Simulation summary

Within LAK with a full core hole on r2SCAN geometries, an O atom (neighbours Zn at 1.89 Å (which has 4 O), Zn at 2.03 Å (4 O), Zn at 2.04 Å (3 O), In at 2.45 Å (6 O); 2.59 Å from the defect) at an O vacancy (charge 0; the missing O was bonded to 1 In and 3 Zn; nearest metals Zn at 1.6 Å, Zn at 1.8 Å, In at 1.9 Å, Zn at 2.5 Å and Ga at 3.3 Å) in InGaZnO4 in the amorphous phase (remark: such values missed their lab check; a learned potential made the glass) is found to have an O K-edge XAS onset shift vs. the same atom in the defect-free structure of -0.19 eV and an O K-edge XAS centroid shift vs. the same atom in the defect-free structure of -0.09 eV.

Within r2SCAN+rVV10, the reaction O-H* + Hf(NEtMe)4 → O-Hf(NEtMe)3* + HNEtMe (first ligand exchange) on hydroxylated monoclinic ZrO2(-111), with 2.3 terminal OH, 2.3 bridging OH and 2.3 H2O per nm² (1.33 nm² cell) (remark: this method missed its lab check on barriers; a higher saddle may lie on the way; the saddle covers only a later part of the step) is found to have an activation barrier from the start of the path of 0.18 eV, a TS energy vs. separated reactants of -1.59 eV, a reverse barrier height with respect to the products in their adsorbed state of 0.74 eV and a ΔE‡_overall, largest rise from any state to a subsequent one, desorption step included of 0.57 eV.

the gas-phase reaction SbCl2(OtBu) → SbCl2 + OtBu was studied in PBE0-D3(BJ) (remark: not checked against measurements), where its bond strength as the dissociation enthalpy at T = 298 K equals 289.0 kJ mol⁻¹ and its ΔS of reaction at T = 298 K and p = 1 bar equals 184 J/(mol K).

Within r2SCAN + a Boltzmann size-effect model, LiNi2Si (Fm-3m) ((111) top surface, current along [10-1], single crystal with fully diffuse surfaces) (remark: not checked against measurements; its bulk resistivity comes from a calculation that missed its lab check) is found to have a resistivity of a 5 nm wide square wire at 295 K of 20.8 μΩ cm, a resistivity of a 10 nm wide square wire at 295 K of 13.7 μΩ cm and a resistivity of a 20 nm wide square wire at 295 K of 9.97 μΩ cm.

the gas-phase dissociative ionization e⁻ + ReOCl3 → ReOCl2⁺ + Cl + 2 e⁻ was studied in CCSD(T)//ωB97X-D3(BJ) (remark: not checked against measurements; some of this molecule's thresholds have a large triples correction; a ground state's spin is unsure), where its 0 K thermochemical threshold energy equals 12.07 eV.

the transition state of the gas-phase ligand exchange Ni(CH2CHCH2)2 + AlH3 → NiH(CH2CHCH2) + AlH2(CH2CHCH2) (singlet path, step 2 of 2) was studied in ωB97X-D3(BJ), where its scissile Ni–C bond distance equals 2.31 Å, its nickel-carbon bond order from Mayer analysis for the bond that the reaction breaks equals 0.56, its scissile Al–H bond distance equals 1.78 Å, its aluminum-hydrogen bond order from Mayer analysis for the bond that the reaction breaks equals 0.44, its distance between the Ni and H atoms that become bonded in the reaction equals 1.58 Å and its Mayer bond order (MBO) of the Ni–H bond created during the reaction equals 0.46.

C2H5* dissociation into CH3* and CH2* on the Al/Rh-terminated RhAl(110) surface was studied in RPBE//rev-vdW-DF2, where its forward activation barrier from the adsorbed reactant equals 1.50 eV.

one N atom replacing one O atom in amorphous Ga-Zn oxide (Ga:Zn atomic ratio 2:1) (at an O site originally bonded to Ga at 1.82 Å, Ga at 1.84 Å, Zn at 1.95 Å) was studied in HSE06 (relaxed in HSE06) (remark: a learned potential made the glass; not checked against measurements, and a related check on crystals missed; one site in one model), where its energy of reaction of ½N2 with the oxygen vacancy of charge 0 to give a filled site of charge -1 (Fermi level at the bottom of the conduction band, negative if energetically favourable) equals -0.22 eV and its energy of reaction of ½N2 with the oxygen vacancy of charge +2 to give a filled site of charge -1 (Fermi level at the bottom of the conduction band, negative if energetically favourable) equals -1.42 eV.